Simulation summary

| formula | symmetry | case | theory | result |
|---|---|---|---|---|
| La3Cu2Sn4 intermetallic | No. 12 | using the La3Au2Sn4 cell parameters | hybrid DFT (HSE06) | electronic density of states near the Fermi level (within about 0.2 eV) 0.319 states/eV per atom |
| MnVSe3 (manganese vanadium selenide) | No. 11 | - | optB86b-vdW | electronic density of states near the Fermi level (within about 0.2 eV) 0.639 states/eV per atom; largest atomic spin magnetic moment 3.327 μB |
| Zr4ZnCdC2 | P-6m2 | - | DFT (r2SCAN) | electronic density of states near the Fermi level (within about 0.2 eV) 0.635 states/eV per atom |
| Co2NiPd intermetallic | No. 129 | - | GAM | electronic density of states near the Fermi level (within about 0.2 eV) 1.094 states/eV per atom; degree of spin polarisation around EF -73.35 %; largest atomic spin magnetic moment 1.970 μB |
| Cr2TaNbC4 (chromium tantalum niobium carbide) | No. 10 | - | hybrid DFT (HSE06) | electronic density of states near the Fermi level (within about 0.2 eV) 0.163 states/eV per atom; degree of spin polarisation around EF 16.69 %; G_Hill 212.0 GPa; aggregate Young's modulus Y (VRH) 503.8 GPa; largest atomic spin magnetic moment 2.534 μB; isotropic Poisson ratio (VRH) 0.188 |
| PbHg2Se2Te | Immm | on the lattice of PbCd2Se2Te | DFT-PBEsol | electronic density of states near the Fermi level (within about 0.2 eV) 0.313 states/eV per atom |
| Ni2AgCu2In intermetallic | No. 187 | - | DFT (LDA) | electronic density of states near the Fermi level (within about 0.2 eV) 0.516 states/eV per atom |
| WAs | Pnma | - | DFT (LDA) | electronic density of states near the Fermi level (within about 0.2 eV) 0.461 states/eV per atom |